Ga₃PdSc₂ (10-10) surface [P6₃/mmc], 4.6 Å film | DFT-r2SCAN | density of states within about 0.2 eV of the Fermi level: 0.863 states/eV per atom
ZnRu₅Nb₄ [P4/mmm] | DFT-HSE06 | density of states within about 0.2 eV of the Fermi level: 0.630 states/eV per atom
Al₃PdIr₂Zr₃ (10-10) surface [P-62m], 12.3 Å film | DFT-PBEsol | density of states within about 0.2 eV of the Fermi level: 0.688 states/eV per atom
Fe₂LaSi (11-20) surface [R-3m], 8.1 Å film | DFT-r2SCAN | density of states within about 0.2 eV of the Fermi level: 0.765 states/eV per atom | spin polarisation near the Fermi level: -29.32 % | largest spin moment on one atom: 2.692 μB